First-principles data

Task: estimate the EAM (force field) result for L21 AlFe2Ta (+2.4% (110) biaxial strain).
Answer: E_strained − E_unstrained 8.980 meV per atom and avg. in-plane stress (+ = tension) 4.054 GPa

Task: estimate the r²SCAN result for F3Na3O3W (space group R3) ([0001] axis strained uniaxially by +2.4%).
Answer: E_strained − E_unstrained 1.346 meV per atom and uniaxial stress (tension positive) 1.379 GPa

Q: What does PBEsol give for BeCd3S4 (space group P-43m) (+0.5% (001) biaxial strain)?
A: The E_strained − E_unstrained is 0.168 meV per atom and the avg. in-plane stress (+ = tension) is 0.346 GPa.

Task: estimate the r²SCAN result for ordered AlAs0.2Sb0.8 (space group R3m) (-2.4% (0001) biaxial strain).
Answer: E_strained − E_unstrained 13.70 meV per atom and avg. in-plane stress (+ = tension) -3.353 GPa

Q: What does CHGNet 0.3.0 (machine-learned potential) give for GaIn2N5Y2 (space group R-3m) (-1.5% (10-10) biaxial strain)?
A: The E_strained − E_unstrained is 1.957 meV per atom and the avg. in-plane stress (+ = tension) is -2.052 GPa.

Task: estimate the PET-OMat-S (machine-learned potential) result for Hf2Ge (space group I4/mcm) (-2% biaxial strain in the (001) plane).
Answer: E_strained − E_unstrained 13.43 meV per atom and avg. in-plane stress (+ = tension) -5.386 GPa

Task: estimate the r²SCAN result for Cl6CsPbTl (space group P312) (-1% (11-20) biaxial strain).
Answer: E_strained − E_unstrained 0.195 meV per atom and avg. in-plane stress (+ = tension) -0.077 GPa

Q: What does PBEsol give for InAlPSb (space group R3m) (+1.2% uniaxial strain along [1-100])?
A: The E_strained − E_unstrained is 0.620 meV per atom and the uniaxial stress (tension positive) is 0.764 GPa.

Task: estimate the AM05 result for CdCu2SSeSiTe2 (space group Cm) (+3.6% [100]/[010] shear strain).
Answer: E_strained − E_unstrained 1.404 meV per atom and shear stress 0.516 GPa

Task: estimate the LDA result for ordered In0.5Ga0.5As0.75Sb0.25 (space group P3m1) (-1% (0001) biaxial strain).
Answer: E_strained − E_unstrained 2.098 meV per atom and avg. in-plane stress (+ = tension) -1.304 GPa

Q: What does PBEsol give for Li2O (space group Fm-3m) (+2.4% uniaxial strain along [110], other dimensions held)?
A: The E_strained − E_unstrained is 2.264 meV per atom and the uniaxial stress (tension positive) is 3.877 GPa.

Task: estimate the r²SCAN result for PtN2 (space group Pa-3) (+2.4% biaxial strain in the (001) plane).
Answer: E_strained − E_unstrained 25.62 meV per atom and avg. in-plane stress (+ = tension) 17.11 GPa

Task: estimate the GFN1-xTB (tight binding) result for AsGa4NP2 (space group Cm) (+1.2% (001) biaxial strain).
Answer: E_strained − E_unstrained 2.208 meV per atom and avg. in-plane stress (+ = tension) 1.424 GPa

Task: estimate the PET-MAD-S 1.6+D3(BJ) (machine-learned potential) result for HgBe3S3Se (space group R3m) (-2% uniaxial strain along [11-20]).
Answer: E_strained − E_unstrained 2.468 meV per atom and uniaxial stress (tension positive) -2.314 GPa

Q: What does PBEsol give for two-layer pseudowollastonite (calcium metasilicate) (space group C2/c) ([001] axis strained uniaxially by +2.4%)?
A: The E_strained − E_unstrained is 2.682 meV per atom and the uniaxial stress (tension positive) is 2.775 GPa.

Task: estimate the PBEsol result for Sc2Se2Te (space group Immm) (+1% (100) biaxial strain).
Answer: E_strained − E_unstrained 1.477 meV per atom and avg. in-plane stress (+ = tension) 1.066 GPa